First-principles data

## Mg3Al14O24 (space group Cm)
r2SCAN meta-GGA results
refractive index n for polarisation along θ = 85° from z, φ = 180° from x: 1.707
index of refraction for b-polarized light: 1.715
refractive index n for polarisation along θ = 5° from z, φ = 0° from x: 1.716

## Li2CaGeO4 (space group I-42m)
r2SCAN meta-GGA results
refractive index n_⊥ for polarisation normal to c: 1.764
n_c: 1.775